HfO2, antipolar o-phase (Pbca), Y on 6.25% of cation sites, 1.56% of O sites vacant for charge compensation and another 1.56% of O sites vacant without compensation, cell and ions relaxed to zero stress, single Hf30Y2O62 SQS cell by r2SCAN+rVV10 -> effective coordination number of Y 6.9, mean bond length of Y 2.283 Å, effective coordination number of Hf 6.5, mean bond length of Hf 2.125 Å, effective coordination number of O 3.4, mean bond length of O 2.130 Å
amorphous indium gallium oxide with an atomic In:Ga ratio of 1:5, O atom (bonded to 2 Ga; to 3 Ga without the defect; 2.11 Å from the defect) at an O vacancy holding one H (charge +1; as H on metal; the missing O was bonded to 3 Ga; nearest metals Ga at 2.0 Å, Ga at 2.2 Å, Ga at 2.7 Å, Ga at 3.0 Å and Ga at 3.3 Å) by r2SCAN meta-GGA (remark: such values missed their lab check; a learned potential made the glass; includes a lasting rearrangement of the glass; the sign means little, as η is near 1) -> quadrupole coupling C_Q of ¹⁷O 4.48 MHz, field-gradient asymmetry η 0.97
gas-phase dissociative electron attachment e⁻ + SnCl2(OtBu) → SnCl(OtBu)⁻ + Cl by PBE0-D3(BJ)//ωB97X-D3(BJ) (remark: not checked against measurements) -> thermochemical threshold energy at 0 K 0.80 eV
the gas-phase dissociative ionization e⁻ + Ni(PH3) → Ni⁺ + PH3 + 2 e⁻ by B2GP-PLYP-D3(BJ)//ωB97X-D3(BJ) (remark: not checked against measurements) -> thermochemical threshold energy at 0 K 9.68 eV
MoO2Cl2 on tetragonal MoSi2(112) with Si termination by optB88-vdW//rev-vdW-DF2 (remark: the same calculation in rev-vdW-DF2 missed its lab check; some starts fell apart, so it may be short-lived) -> adsorption energy (negative if bound) -3.02 eV, formation energy (against Mo(s), HCl(g), H2O(g) and H2(g)) -3.86 eV
polar orthorhombic (Pca21) ZrO2 with Sc on 3.12% of the cation sites and Cl on 1.56% of the anion sites, stress-free, one Zr31ScO63Cl SQS, monodomain, 1 = long axis, 3 = polarization direction with fluorite as the nonpolar reference by DFT (PBEsol) (remark: not checked against measurements) -> piezoelectric constant d33 -2.8 pm/V, piezoelectric constant d31 -2.6 pm/V, piezoelectric constant d32 -3.2 pm/V, piezoelectric constant d15 -3.6 pm/V, piezoelectric constant d24 9.6 pm/V, piezoelectric constant d33,f of a clamped film (along c) -4.71 pm/V
iron (Fe) in Im-3m, [100] tensile deformation with full transverse and shear relaxation by r2SCAN meta-GGA (remark: functionals differ widely for this metal) -> true tensile stress (at 15% tensile strain) 8.95 GPa, true tensile stress (at 16.2% tensile strain) 8.83 GPa, true tensile stress (at 17.5% tensile strain) 8.55 GPa
diamond cubic Si in Fd-3m, Al on Si's site next to Ge on Si's site, charge -1, atom: Ge with 3 Si at 2.38 Å and 1 Al at 2.43 Å, part of the defect by HSE06 ΔSCF on r2SCAN geometries (remark: such values missed their lab check; one k-point can split like atoms by about 0.3 eV) -> core-level Ge 2p binding-energy shift (relative to Ge on Si's site at charge 0) -0.76 eV
C2H6/Ru(10-11) by rev-vdW-DF2 -> longest C-H bond length within the adsorbate 1.12 Å, C-C bond length within the adsorbate 1.52 Å
alpha-alumina, Cu_{Al}, charge 0, spin 1, about C3 symmetry, nucleus: Al with 6 O at 1.84 to 1.98 Å, 3.24 Å from the atom with the most spin, mean of 3 alike by DD-PBE0 on HSE06 geometries -> quadrupole coupling eQVzz/h of ²⁷Al 2.16 MHz, net spin on the atom (in its Voronoi cell) 0.000 electrons
β-Si3N4(0001) with 6.0 Si-H/nm² and 6.0 NH/nm², reaction Si-H* + HfCl4 → Si-HfCl3* + HCl, slab cell with a surface area of 1.50 nm² by HSE06-D3(BJ)//r2SCAN+rVV10 (remark: r2SCAN+rVV10 missed its lab check on barriers) -> activation barrier (from the adsorbed state) 2.19 eV, transition-state energy (relative to the separated reactants) 1.30 eV
amorphous SiO2 with one OH group to six Si (modelled as Si36O75H6), reaction Si-O + HF → Si-F + H-O of one molecule with one Si-O bond, at one 1.61 Å bond picked for a low transition state, with the attacked Si bonded to 4 O, and the leaving O to 2 Si at an angle of 130° to the bond by r2SCAN+rVV10 (remark: this method missed its lab check on reaction energies; the glass is a bond-switching model; the attacked bond doesn't fully break) -> free energy of reaction (each gas at 1 bar, 25 °C) 0.69 eV, free energy of reaction (each gas at 1 bar, 400 °C) 1.26 eV, free energy of reaction (each gas at 1 bar, 900 °C) 2.00 eV
InGaZnO4 (amorphous, 6.9 surface OH per nm²), C atom (bonded to 3 H and C) of intact adsorbed EtSH, coverage = 0.86/nm2 by r2SCAN ΔSCF on r2SCAN+rVV10 geometries (remark: its lab check passed, but had no case like this; one small patch, and a learned potential made the glass; the surface is metastable, as it has a lower form) -> core-level C 1s binding energy (from the vacuum level of the adsorbate-free surface, calibrated to one measured line) 290.45 eV
2H-MoS2 (P63/mmc) with Nb on 4.17% of the Mo sites (7.7×10²⁰ cm⁻³), bulk layered crystal, periodic array of neutral dopants, at the undoped r2SCAN+rVV10 lattice, no spin-orbit coupling by TASK on r2SCAN+rVV10 geometries (remark: not checked against measurements) -> dopant scattering potential for holes (rms matrix element times cell volume, between states 0.66 Å⁻¹ apart and 0.62 eV from the band edge) 89 eV Å³
magnesium oxide (MgO), P_{O}, charge state q = 0, spin S = 1/2 by r2SCAN + T-matrix and Boltzmann transport (remark: this method missed its lab check; leaves out scattering by the defect's spin or reorientation; the change in the bonds probably reaches beyond the atoms calculated) -> lattice thermal conductivity at 300 K (1e17 defects/cm³) 53.7 W/(m K), lattice thermal conductivity at 300 K (1e18 defects/cm³) 53.3 W/(m K), lattice thermal conductivity at 300 K (1e19 defects/cm³) 49.4 W/(m K), lattice thermal conductivity at 300 K (1e20 defects/cm³) 33.5 W/(m K), lattice thermal conductivity at 300 K (1e21 defects/cm³) 13.2 W/(m K)
zinc-blende Ge0.5Si0.5, Na_{i}, ordered structure, +1 charge state by DFT (PBEsol) -> on-site force constant of Na (in any direction) 7.2 eV/Å²
CuAl2 in I4/mcm, Au on Cu's site by RPBE on r2SCAN geometries (remark: not checked against measurements) -> solution energy (against bulk Au and bulk Cu) -0.11 eV
amorphous Si40C44H60 (SiC:H, [H] = 42 at.%), reaction Si-Si + HF → Si-F + H-Si of one molecule with one Si-Si bond, 3 typical bonds, averaged by r2SCAN+rVV10 (remark: barely checked against measurements; the glass is a bond-switching model; probably about 0.2 eV too low, to judge by coupled cluster on molecules; many such bonds gave no path; at some sites the attacked bond doesn't fully break) -> transition-state energy (relative to the free gas and the empty glass) 1.61 eV, activation barrier (from the molecule's lowest state beside the bond) 2.07 eV
decomposition of the OH adsorbate to H and O adatoms on silicon-terminated Mo5Si3(110) by rev-vdW-DF2 (remark: not checked against measurements) -> reaction energy (each species adsorbed separately) -0.72 eV
native oxide of Co metal (wurtzite CoO(0001) model, 5.7 bridging OH groups per nm²), reaction Mo(CO)6 → Mo(CO)5* + CO, slab cell with a surface area of 1.40 nm² by r2SCAN+rVV10 (remark: this method missed its lab check on barriers) -> activation barrier (from the adsorbed state) 0.86 eV, transition-state energy (relative to the separated reactants) 0.22 eV
polar orthorhombic (Pca21) Hf0.5Zr0.5O2 with Gd on 6.25% of the cation sites and compensating vacancies on 1.56% of the O sites, zero stress, one Hf15Zr15Gd2O63 SQS supercell, best unconstrained minimum-energy path found for switching 32 f.u. by DFT (PBEsol) (remark: not checked against measurements) -> switching barrier 39.6 meV per formula unit
Ti_In + H near the interface of amorphous Al2O3 on amorphous In3GaZn2O8, 2.3 Å deep in a-In3GaZn2O8, measured from interface 1 by HSE06 hybrid DFT (remark: one site in one model; shallow levels aren't counted) -> stable charge across the gap of amorphous In3GaZn2O8 2 e
the reaction Mo(NH3)F3* → MoF3* + NH3* on Mo/N-terminated β-Mo2N(001) by harmonic transition-state theory on rev-vdW-DF2 (remark: this method missed its lab check on barriers) -> log10 of the forward rate constant in s⁻¹ (200 °C) 2.8, log10 of the forward rate constant in s⁻¹ (300 °C) 4.5, log10 of the forward rate constant in s⁻¹ (400 °C) 5.7
initially bare α-MoO3(010), after replacing 10.8 O per nm² by 2 F each, 1.29 nm² cell by r2SCAN+rVV10 (remark: a rebuilt layer, which a real surface needn't reach; the slab may be too thin) -> mean Bader charge before the modification (surface Mo bonded to 2 F of the added atoms) 2.80 e, mean Bader charge after the modification (surface Mo bonded to 2 F of the added atoms) 2.88 e, mean length of the intact back bonds to O before the modification (surface Mo bonded to 2 F of the added atoms) 1.965 Å, mean length of the intact back bonds to O after the modification (surface Mo bonded to 2 F of the added atoms) 1.961 Å